With PBEsol, we obtain for Ga4Sb3Bi (P1) (Cm order with 42% unlike pairs) a density ρ of 6.049 g/cm^3 and a mean distance to the closest neighbouring atom of 2.657 angstrom. With PBEsol, we obtain for Ti₂CaBaO₆ (P4/mmm, tetragonal) (P4/mmm atomic arrangement with 67% mixed pairs) a density ρ of 5.140 g/cm^3 and a mean distance to the closest neighbouring atom of 2.111 angstrom. Calculations on SnSSe (P-6m2) with PBE+D3(BJ) yield a density ρ of 5.563 g/cm^3, a mean distance to the closest neighbouring atom of 2.726 angstrom, a unit-cell parameter a of 3.722 angstrom, a unit-cell parameter c of 11.43 angstrom and a mean Sn-site bond distance (CN = 6) of 2.726 angstrom. Calculations on B2 ScAg (Pm-3m) with PBEsol yield a density ρ of 6.555 g/cm^3, a mean distance to the closest neighbouring atom of 2.930 angstrom, a unit-cell parameter a of 3.383 angstrom and a mean Sc-site bond distance (CN = 8) of 2.930 angstrom. In the lab, ScAg (Pm-3m) shows a = 3.412 Å (CsCl type, 298 K). With PBE, we obtain for AlCoTaTi (Pmmm, orthorhombic) a density ρ of 8.792 g/cm^3, a mean distance to the closest neighbouring atom of 2.689 angstrom, a unit-cell parameter a of 3.601 angstrom, a b lattice parameter of 3.995 angstrom, a unit-cell parameter c of 4.131 angstrom and a mean Ta-site bond distance (CN = 14) of 2.887 angstrom. Calculations on La₂SiGeO₇ (Cm, monoclinic) with r2SCAN yield a density ρ of 4.856 g/cm^3, a mean distance to the closest neighbouring atom of 1.811 angstrom, a unit-cell parameter a of 7.351 angstrom, a b lattice parameter of 9.550 angstrom, a unit-cell parameter c of 4.869 angstrom and a ∠(a, c) of the conventional cell of 101.0 deg. With PBE, we obtain for AlGa₃ (P6̄m2, hexagonal) a density ρ of 5.342 g/cm^3, a mean distance to the closest neighbouring atom of 2.903 angstrom, a unit-cell parameter a of 2.903 angstrom, a unit-cell parameter c of 10.06 angstrom and a mean Ga-site bond distance (CN = 12) of 2.971 angstrom. With PBEsol, we obtain for BaW6O18 (P6mm) (+3% biaxial strain in the (0001) plane) a density ρ of 6.610 g/cm^3, a mean distance to the closest neighbouring atom of 1.964 angstrom, a min. O–1NN distance of 1.884 angstrom, a longest O–neighbour distance in the first coordination sphere of 1.975 angstrom and a strain perpendicular to the (0001) plane of -0.314 %. Calculations on Lu2Ge2O5 (P-3m1) with rVV10 yield a density ρ of 7.299 g/cm^3, a mean distance to the closest neighbouring atom of 2.292 angstrom, a unit-cell parameter a of 3.433 angstrom, a unit-cell parameter c of 12.82 angstrom and a mean Lu-site bond distance (CN = 3) of 2.125 angstrom. With PBEsol, we obtain for cubic BaTiO3 (Pm-3m) (-0.8% biaxial strain in the (001) plane) a density ρ of 6.244 g/cm^3, a mean distance to the closest neighbouring atom of 2.139 angstrom, a min. Ba–1NN distance of 2.786 angstrom, a longest Ba–neighbour distance in the first coordination sphere of 2.805 angstrom and a strain perpendicular to the (001) plane of 0.565 %. In experiments on unstrained BaTiO3 (cubic perovskite, Pm-3m), the density is 6 g/cm³ (approximate). Calculations on In₂SeS (P1̄, triclinic) with PBE+D3(BJ) yield a density ρ of 5.741 g/cm^3, a mean distance to the closest neighbouring atom of 2.600 angstrom, a unit-cell parameter a of 5.998 angstrom, a b lattice parameter of 6.005 angstrom and a unit-cell parameter c of 11.70 angstrom. Calculations on Nb2SSe2Te (P3m1) with PBE+D3(BJ) yield a density ρ of 6.469 g/cm^3, a mean distance to the closest neighbouring atom of 2.581 angstrom, a unit-cell parameter a of 3.429 angstrom, a unit-cell parameter c of 12.69 angstrom and a mean Nb-site bond distance (CN = 6) of 2.611 angstrom. Calculations on Ni₃O₂F₄ (Pmn2₁, orthorhombic) with PBE (remark: not the ground state) yield a density ρ of 5.027 g/cm^3, a mean distance to the closest neighbouring atom of 1.927 angstrom, a unit-cell parameter a of 9.022 angstrom, a b lattice parameter of 4.653 angstrom, a unit-cell parameter c of 4.471 angstrom and a mean Ni-site bond distance (CN = 6) of 1.976 angstrom. Calculations on Y3TaO7 (Cmmm) with PBE yield a density ρ of 6.165 g/cm^3, a mean distance to the closest neighbouring atom of 2.105 angstrom, a unit-cell parameter a of 7.413 angstrom, a b lattice parameter of 10.61 angstrom, a unit-cell parameter c of 3.832 angstrom and an average distance from the Y site to the atoms in its nearest-neighbour shell of 2.381 angstrom. With PBEsol, we obtain for cubic boron phosphide a density ρ of 3.003 g/cm^3, a mean distance to the closest neighbouring atom of 1.958 angstrom, a unit-cell parameter a of 4.521 angstrom and a mean P-site bond distance (CN = 4) of 1.958 angstrom. In experiments on BP (F-43m), the density is 2.9 g/cm³ and a = 4.538 Å (sphalerite, 298 K, low-temperature form). Calculations on Ga₄Se₃Te₃ (P2/m, monoclinic) with PBE+D3(BJ) yield a density ρ of 6.369 g/cm^3, a mean distance to the closest neighbouring atom of 2.633 angstrom, a unit-cell parameter a of 6.744 angstrom, a b lattice parameter of 3.890 angstrom, a unit-cell parameter c of 9.136 angstrom and a ∠(a, c) of the conventional cell of 102.2 deg. With PBE, we obtain for Mn₂ZnTe₄ (Fd3̄m, cubic) (biaxially strained by +1.6% in the (110) plane) a density ρ of 5.900 g/cm^3, a mean distance to the closest neighbouring atom of 2.713 angstrom, a min. Mn–1NN distance of 2.781 angstrom, a longest Mn–neighbour distance in the first coordination sphere of 2.804 angstrom and a strain perpendicular to the (110) plane of -1.449 %. Calculations on K3Au3Bi2 (P-6m2) with r2SCAN yield a density ρ of 7.786 g/cm^3, a mean distance to the closest neighbouring atom of 3.036 angstrom, a unit-cell parameter a of 5.341 angstrom, a unit-cell parameter c of 9.722 angstrom and an average distance from the Au site to the atoms in its nearest-neighbour shell of 3.380 angstrom. Calculations on Sc2AlBiO6 (R3) (R3 order with 88% unlike pairs) with PBEsol yield a density ρ of 5.987 g/cm^3, a mean distance to the closest neighbouring atom of 2.011 angstrom, a unit-cell parameter a of 5.343 angstrom and a unit-cell parameter c of 28.40 angstrom. Calculations on Zn₃SeTe₂ (Imm2, orthorhombic) with PBEsol yield a density ρ of 5.643 g/cm^3, a mean distance to the closest neighbouring atom of 2.508 angstrom, a unit-cell parameter a of 4.198 angstrom, a b lattice parameter of 12.58 angstrom, a unit-cell parameter c of 5.910 angstrom and a mean Zn-site bond distance (CN = 4) of 2.568 angstrom. Calculations on GeSiO4 (P21/c) with r2SCAN yield a density ρ of 5.742 g/cm^3, a mean distance to the closest neighbouring atom of 1.811 angstrom, a unit-cell parameter a of 4.572 angstrom, a b lattice parameter of 4.558 angstrom, a unit-cell parameter c of 4.575 angstrom and a ∠(a, c) of the conventional cell of 92.09 deg. Calculations on Pd3Ag3Sn2 (Pmm2) with LDA yield a density ρ of 11.23 g/cm^3, a mean distance to the closest neighbouring atom of 2.814 angstrom, a unit-cell parameter a of 4.577 angstrom, a b lattice parameter of 5.771 angstrom, a unit-cell parameter c of 4.928 angstrom and a mean Pd-site bond distance (CN = 12) of 2.843 angstrom. With PBEsol, we obtain for cesium sulfide (P6₃/mmc, hexagonal) a density ρ of 4.580 g/cm^3, a mean distance to the closest neighbouring atom of 3.471 angstrom, a unit-cell parameter a of 5.717 angstrom, a unit-cell parameter c of 7.632 angstrom and an average distance from the Cs site to the atoms in its nearest-neighbour shell of 3.723 angstrom. In experiments on Cs2S (Pnma), the density is 4.19 g/cm³ (direct density measurement). Calculations on CaPdCdGa2 (P4/nmm) with PBEsol yield a density ρ of 6.572 g/cm^3, a mean distance to the closest neighbouring atom of 2.678 angstrom, a unit-cell parameter a of 4.276 angstrom, a unit-cell parameter c of 11.01 angstrom and a mean Ca-site bond distance (CN = 17) of 3.405 angstrom.